First-principles data

When the (01-3) surface of Mg6Ni (P-1) (no spin) is calculated with DFT (r2SCAN), the work function Φ is 3.89 eV.
When the Ta8Nb3W2 (10-1) surface (#2) is calculated with DFT (r2SCAN), the work function Φ is 3.80 eV.